Formula  Space group  System  Functional  Remark  Result  experiment
outward C diffusion at ZrSi2(021) (Si-terminated)  -  axes c < a < b, 1.6 C atoms/nm², from its most stable site 2.58 to 5.16 Å deep to that up to 2.58 Å deep  BEEF-vdW on rescaled rev-vdW-DF2 geometries  not checked against measurements  overall ΔE‡ (no ZPE correction) 0.82 eV  -
O3≡Ge• dangling bond near the GeO2/Ge(001) interface  -  3.7 Å into the amorphous GeO2 from interface 2, total charge 0, reaction: Ge• + H2O → Ge-OH + H  LC-ωPBE  one path at one site in one model; the released atom ends up bonded, not free; the reactants have a lower arrangement; not checked against measurements  initial-state energy on the reaction path, measured from the bare neutral dangling bond and isolated H2O -0.11 eV  -
surface reaction SiHCl3* → SiCl3* + H* over NiSi(111) (Ni/Si termination) at a Me-amd coverage of 1.9 per nm²  -  1.54 nm² cell, Me-amd: N,N'-dimethylacetamidinate  optB88-vdW//rev-vdW-DF2  the same calculation in rev-vdW-DF2 missed its lab check on clean surfaces' barriers; the layer rearranges into a higher form than its reference, and a lower one may exist; the search may have missed a lower arrangement of the layer; any barrier to entering the layer is left out  energy of the activated complex relative to the reactant in the gas phase -0.18 eV  -
short-circuited Cu(111)/wurtzite Zn0.67Mg0.33O(0001)/Cu(111) capacitor  -  8 cation monolayers, chemically ordered with zigzag rows of the minor cation, single-domain state, abrupt contacts to fcc Cu strained onto the film  LDA on r2SCAN+rVV10 geometries  the same calculation in HSE06 missed its lab check; a band edge is near the Fermi level in r2SCAN+rVV10, so carriers may spill into the film  electron barrier height for polarization directed away from the interface -0.06 eV; electron Schottky barrier height with polarization pointing toward the interface 0.21 eV; φ_Bp at the interface where P points from the electrode into the film 1.71 eV; p-type SBH (polarization into the interface) 1.45 eV  -
CoSi2  Fm-3m  bismuth diffusion by exchange with a vacancy, substituting for Si, as a complex with a vacant Si site  PBEsol on r2SCAN geometries  not checked against measurements; the host rearranges differently round the pair and the lone vacancy  E_b(solute–vacancy), with E_b > 0 for attraction 1.58 eV  -
4H-SiC  -  fluorine incorporated on the carbon sublattice paired with antisite silicon on the carbon sublattice, 4H, q = -1, C1 defect symmetry  HSE06 at r2SCAN's lattice  the structure may be metastable in r2SCAN  F–Si bond length at the defect 1.593 Å  -
gas-phase dissociative electron attachment e⁻ + Te(NEt2)(OH) → Te(NEt2)⁻ + OH  -  -  ωB97M-V//ωB97X-D3(BJ)  not checked against measurements  thermochemical threshold E_th(0 K) 1.05 eV  -
oxygen interstitial close to the amorphous Al2O3/amorphous In3GaZn2O8 interface  -  charge-dependent bonding (0: 1 Al + 1 O, -2: 3 Al), 5.6 Å within a-Al2O3 from interface 1  HISS  one site in one model; the defect moves or rebonds away from this site; its depth differs with its charge; the same calculation in HSE06 missed its lab check  effective electron correlation energy, U_eff, of the defect in charge state -1 -0.49 eV  -
hafnon (HfSiO4)  -  lanthanum incorporated on the hafnium sublattice paired with nitrogen incorporated on the oxygen sublattice, global-minimum configuration found for each charge state  HSE06  the supercell may bias an open shell's anisotropy; not checked against measurements  strain derivative of the formation energy in charge state 0 under tensile biaxial strain in the (001) plane -407 meV/%; lowest slope of formation energy vs. tensile strain among defect orientations, uniaxial stress along [100], charge 0 -224 meV/%; strain sensitivity of the defect formation energy under [100] uniaxial tensile stress, signed maximum over orientations (q = 0) -164 meV/%  -
polar orthorhombic (Pca21) HfO2 with La on 12.5% of the cation sites and compensating vacancies on 3.12% of the O sites  -  clamped to the polar phase's (111) plane at +2% biaxial strain, in its own lowest orientation, one quasi-random Hf28La4O62 cell  r2SCAN+rVV10  not checked against measurements; the best-oriented polar phase is strongly distorted  energy difference with respect to the film in the monoclinic phase -9.3 meV per formula unit  -
lanthanum-doped c-SrTiO3 (Pm-3m) (La on 6.25% of Sr sites, 1.0×10²¹ La atoms per cm³)  -  periodically doped with neutral impurities, r2SCAN cell parameters from before doping, excluding SOC  r2SCAN  not checked against measurements; forms that distort the whole host were lower  folding-corrected band slope dE/dk at the Fermi surface relative to the undoped band's 0.98; fraction of spectral weight remaining in the unfolded band at the Fermi surface (FS) 99 %; proportion of the band's wavefunction weight on La sites at E = E_F 0.3 %; host band weight on the substitution site before doping (at the Fermi surface) 0.1 %  -
GaN/Si3N4 heterostructure formed on the polar surfaces of GaN  -  N atom (bonded to 1 H at 1.02 Å and 2 Si at 1.71 to 1.75 Å; 3.2 Å from the defect's centre; 2.2 Å into the amorphous Si3N4 from the interface at the N face (000-1) of GaN) at an N vacancy (charge +3; 5.3 Å into the amorphous Si3N4 from the interface at the N face (000-1) of GaN) in a stack  HSE06  one small model of the interface; includes a wider rearrangement of the stack  q_N (IAO, ground state) -1.00 e  -
α-quartz SiO2  P3_221  carbon incorporated on the oxygen sublattice paired with zirconium incorporated on the silicon sublattice, charge +1, spin 1/2, about C1 symmetry, nucleus: O with 2 Si at 1.60 to 1.62 Å, 2.88 Å from the atom with the most spin  HSE06  a lower, rearranged state exists  l = 1 component of the spin population in the atom's PAW sphere 0.015 electrons  -
a-InGaZnO (In:Ga:Zn = 1:4:1)  -  Ga atom (bonded to 4 O at 1.84 to 1.85 Å), melt-quench model no. 4, without defects  HSE06 on r2SCAN geometries  such values missed their lab check; a learned potential made the glass  C_Q(⁷¹Ga) 11.6 MHz  -
single interstitial Y atom in a-AlN  -  averaged over the lowest-energy site in each cell  HSE06 on r2SCAN geometries  not checked against measurements; a learned potential made the glass; a charge between them is left out, as it didn't stay on the guest  (+1/+3) defect level above the top of the valence band 1.63 eV  -
a-InGaZnO (In:Ga:Zn = 3:2:1)  -  O atom (neighbours Ga at 1.82 Å (which has 4 O), In at 2.11 Å (5 O), In at 2.12 Å (6 O); 2.75 Å from the defect) at an O vacancy (charge +2; the missing O was bonded to 1 In and 2 Ga; nearest metals In at 2.2 Å, Ga at 2.4 Å, Ga at 3.2 Å, In at 3.7 Å and Ga at 3.8 Å), convolved with a 1 eV broadening function, energies calibrated on the observed peak of ZnO  LAK with a full core hole on r2SCAN geometries  such values missed their lab check; a learned potential made the glass  rising-edge energy at 0.25 Mb in the O K-edge absorption spectrum 531.77 eV; O K-edge XAS centroid (528–548 eV) 538.41 eV; O K-edge XANES peak energy (peak 1 of 3) 533.9 eV; position of the 2nd of 3 oxygen K-edge absorption peaks 541.0 eV; O K-edge absorption peak energy (3rd of 3 peaks) 546.4 eV  -
a-InGaZnO (In:Ga:Zn = 2:1:2)  -  O atom (neighbours Ga at 1.84 Å (which has 4 O), Zn at 2.02 Å (5 O), Zn at 2.04 Å (4 O); 2.44 Å from the defect) at interstitial H (charge -1; as H on metal; nearest metals Zn at 1.7 Å, Ga at 2.0 Å, Zn at 2.0 Å, Ga at 3.1 Å and Zn at 3.2 Å)  r2SCAN ΔSCF  not checked against measurements; a learned potential made the glass; usually not the lowest form at this charge; without the cell's charged background, about 0.2 eV higher per unit of positive charge  O 1s XPS binding energy shift vs. the mean over O atoms in the defect-free film -0.66 eV  -
F-bearing amorphous Al2O3, rearranged  -  recoil ejection of AlF from the surface, COM kick to AlF along the outward normal, E_recoil = 18.28 eV, 3 Al-O bonds to slab, group's Al at depth 1.40 Å from topmost atom, A_cell = 1.11 nm², T = 0 K, one run  r2SCAN molecular dynamics  a learned potential made the glass  potential energy change at 6.18 fs 1.56 eV; potential energy change at 12.52 fs 4.32 eV; potential energy change at 19.33 fs 6.99 eV; potential energy change at 28.59 fs 9.53 eV; potential energy change at 38.4 fs 10.86 eV; potential energy change at 49.38 fs 11.77 eV  -
amorphous oxide of In and Zn in the atomic ratio 1:5  -  Zn atom (bonded to 5 O; 3.30 Å from the defect) at interstitial H (charge -1; as H on metal; nearest metals Zn at 1.7 Å, Zn at 1.7 Å, Zn at 1.7 Å, Zn at 3.3 Å and Zn at 3.4 Å)  LAK on r2SCAN geometries  such values missed their lab check; a learned potential made the glass; usually not the lowest form at this charge; the sign means little, as η is near 1  ⁶⁷Zn C_Q -8.1 MHz  -
low-density amorphous structure of InGaZnO4 at 4.75 grams per cubic centimetre  -  O atom (neighbours Ga at 1.80 Å (which has 4 O), Zn at 1.95 Å (4 O), In at 2.13 Å (5 O)), quenched structure 7, no defects, broadening of 1 eV, energy axis shifted so the ZnO peak matches experiment  LAK with a full core hole on r2SCAN geometries  not checked against measurements; a learned potential made the glass  peak absorption cross section at the oxygen K edge (1st peak out of 2) 0.96 Mb; cross section at the 2nd of 2 maxima in the O K-edge NEXAFS 0.46 Mb  -
a 2-atom Nb cluster on bare GaAs(110)  -  lowest form found, unreacted with the surface  r2SCAN+rVV10  this method missed its lab check; an atom lies within the surface; rests on an intact structure that is metastable against reacting with the surface  average adatom–adatom binding energy per atom of the cluster, isolated-adatom reference (positive = attractive) 0.50 eV; detachment energy of one atom to an isolated adatom 1.00 eV; E/atom above the bulk metal 1.99 eV; E_b = (E_slab + n E_atom − E_cluster/slab)/n 4.77 eV  -
Si  -  substitutional cadmium, M_tot = 2 μ_B at q = 0, M_tot = 1 μ_B at q = -1  HSE06  the spin is unsure  (−1/0) defect level above the top of the valence band 0.48 eV; (−1/0) defect level below the bottom of the conduction band 0.66 eV  Si (Fd-3m): defect level above the valence band 0.55 eV (for Cd, acceptor), defect level below the conduction band 0.45 eV (for Cd, acceptor)
TiB2  P6/mmm  dissolved Ir, rich limits set by the pure elements or spontaneous vacancies, ignoring other compounds  r2SCAN  not checked against measurements; may not be converged with the cell's size; this route is in doubt  equilibrium E_a for interstitial diffusion from the ground-state site, Ti-rich 7.23 eV; equilibrium E_a for interstitial diffusion from the ground-state site, B-rich 9.88 eV  -
(-111) face of bare monoclinic ZrO2  -  ordered monolayer of C6H6O (R-OH → RO* + H*, R = phenyl, H* on a surface anion), packing density 2.25 molecules/nm², 1 per supercell  BEEF-vdW on rev-vdW-DF2 geometries  not checked against measurements  average reaction energy per adsorbate (uncoated surface and gas as reference, negative = favourable) -1.49 eV  -
HF-induced splitting of Zr(OH)2F-OZr(OH)3 (ZrO2 model cluster) at its Zr–O bond under aqueous conditions  -  1 M etchant, 3 more waters treated explicitly, bond from the metal to the incoming group forms first  ωB97M-V/SMD//B3LYP-D4  this method missed its lab check; the metal has fewer neighbors than in many solids, so may react far more easily than its film; the metal may hold too few waters; ωB97M-V's barriers on metals are below measured ones; forms with a further bridge, which can be much lower, were left out  gas-phase electronic energy term in the Gibbs free energy barrier ΔG‡ at 25 °C -7.4 kJ mol⁻¹; implicit solvation contribution to the free energy barrier at 25 °C 74.9 kJ mol⁻¹; zero-point vibrational energy (ZPVE) contribution to the Gibbs energy of activation at 25 °C -12.2 kJ mol⁻¹; thermal enthalpy part of the Gibbs energy barrier at 25 °C -5.4 kJ mol⁻¹; contribution of the entropy of activation to ΔG‡ at 25 °C (−TΔS‡) 9.8 kJ mol⁻¹  -
bare β-Si3N4(0001)  -  C atom (in C6H18N3Si; bonded to 3 H and N; C-N 1.49 Å) of reacted SiH(NMe2)3 (split into C6H18N3Si (on N and Si) and H (on N)), coverage 0.67 per nm²  r2SCAN ΔSCF on r2SCAN+rVV10 geometries  not checked against measurements; the surface is metastable, as it has a lower form; other products may be lower  shift in carbon 1s binding energy from that of carbon bonded to 3 H and N in tris(dimethylamino)silane vapour -0.61 eV; initial-state contribution to the C 1s core-level shift relative to C bonded to 3 H and N in gas-phase SiH(NMe2)3 0.63 eV; ΔE_FS, final-state part of the C 1s CLS referenced to C bound to 3 H and N in gaseous HSi(NMe2)3 -1.24 eV  -
β-Ga2O3  C2/m  Zn on Ga's site, tetrahedral Ga site, charge -1  PBEsol (partly with r2SCAN force constants) + T-matrix  not checked against measurements; the defect's scattering is probably a little low; a charged defect's resonance can depend on the cell's size  lowest-lying phonon scattering resonance frequency, phase-shift derived, sharp or broad 5.4 THz  -
amorphous Ta2O5  -  reaction Ta-O + HBr → Ta-Br + H-O of one molecule with one Ta-O bond, at the bond with the lowest transition state found  PBE0-D3(BJ) on r2SCAN+rVV10 geometries  barely checked against measurements; a learned potential made the glass; probably about 0.2 eV too low, to judge by coupled cluster on molecules; the search is unsure in glasses with a metal; the molecule may have easier ways to react; the attacked bond doesn't fully break  ΔE‡ relative to the molecule's lowest minimum beside the bond 0.25 eV  -
clean Cu(111)  -  surface Cu atom (bonded to 9 Cu, and to Si of the adsorbate; 0.1 Å above the adsorbate-free surface's top heavy atom; one of 3 alike) beside the adsorbed product of the step SiHMe3 → SiMe3* + H*, adsorbed at an areal density of 1.14/nm²  RPBE ΔSCF on r2SCAN+rVV10 geometries  its lab check passed, but had no case like this; the product may have lower forms  Cu 2p3/2 BE (vs. E_F, one-point calibration to experiment) 932.73 eV; ΔBE(Cu 2p3/2) vs. the substrate peak -0.08 eV  -
clean rutile TiO2(110)  -  Cl atom (bonded to Ti of the surface) of reacted SiMe3Cl (split into C3H9Si (on O) and Cl (on Ti)), adsorbed at an areal density of 0.87/nm²  r2SCAN ΔSCF on r2SCAN+rVV10 geometries  not checked against measurements; other products may be lower  core-level shift (CLS) of Cl 2p3/2 with respect to Cl bound to Si in the free chlorotrimethylsilane molecule -1.42 eV; initial-state part of the Cl 2p3/2 shift (relative to Cl bonded to Si in gaseous SiMe3Cl) 0.64 eV; final-state (screening) part of the Cl 2p3/2 shift (relative to Cl bonded to Si in gaseous SiMe3Cl) -2.06 eV  -
Ga3AlP4  P-43m  fluorine interstitial, ordered structure, atoms exchanged with the bulk elements  r2SCAN with HSE06 band edges  a lower state may be missing; not checked against measurements  formation energy (E_F = E_g/2) -2.41 eV; favoured charge state with the Fermi energy at the middle of the band gap -1 e  -
Al3Y  P63/mmc  interstitial N next to a vacancy of Y  r2SCAN + defect scattering theory  not checked against measurements; only metastable, as the same atoms are lower as a pair  average residual resistivity per at.% over crystal directions, dilute limit 58.3 μΩ cm per at.%; Δρ_0,a/c in the dilute limit 77.6 μΩ cm per at.%; c-axis residual resistivity per atomic percent in the dilute limit 19.8 μΩ cm per at.%  -